amorphous SiO2 with 2.1 OSiMe3 and 2.1 OH per nm², surface Si atom (bonded to O and 2 C, and to F of the adsorbate; 1.3 Å below the adsorbate-free surface's top heavy atom) beside reacted MoF6 (split into CH3F5Mo (with CH3 from the slab, with no bond to the surface) and F (on Si)), coverage 0.69 per nm² by r2SCAN+rVV10 (remark: one small patch, and a learned potential made the glass; the surface is metastable, as it has a lower form; other products may be lower) -> length of the Si–O bond 1.62 angstrom, length of the Si–C bond 1.84 angstrom, interatomic distance of the Si-F bond (substrate to adsorbate) 1.63 angstrom